- cobalt digermanide (I4/mcm), (1 0 1) face, slab thickness = 3.8 Å: r2SCAN density of states N(E) averaged over approximately EF ± 0.2 eV 0.750 states/eV per atom
- Nb2TaW8 (C2/m), (0 0 1) face, slab thickness = 6.9 Å: r2SCAN density of states N(E) averaged over approximately EF ± 0.2 eV 0.829 states/eV per atom
- Co2NiSi2Ti (Pmn21), (1 0 0) face, slab thickness = 7.2 Å: HSE06 density of states N(E) averaged over approximately EF ± 0.2 eV 0.281 states/eV per atom
- SrIr2In2 (P4/nmm), (100) surface, 6.7 Å film: r2SCAN density of states N(E) averaged over approximately EF ± 0.2 eV 0.549 states/eV per atom
- MgRh2Zn2 (P4/mbm), (1 0 0) face, slab thickness = 6.9 Å: HSE06 density of states N(E) averaged over approximately EF ± 0.2 eV 0.337 states/eV per atom
- As3Fe2Ti4, (010) film, ~11 Å thick ({10-10} of the parent hexagonal lattice), outermost Ti replaced by Nb: optPBE-vdW density of states N(E) averaged over approximately EF ± 0.2 eV 0.813 states/eV per atom, spin polarization around the Fermi energy -31.69 %, maximum local spin moment 2.274 Bohr magnetons
- CrRu2 (C2/m), (0 0 1) face, slab thickness = 18.1 Å: PBEsol density of states N(E) averaged over approximately EF ± 0.2 eV 1.090 states/eV per atom, spin polarization around the Fermi energy 5.09 %, maximum local spin moment 1.669 Bohr magnetons
- Hf2RuZn (P4/mmm), (1 1 0) face, slab thickness = 9.1 Å: HSE06 (remark: doubtful) density of states N(E) averaged over approximately EF ± 0.2 eV 0.442 states/eV per atom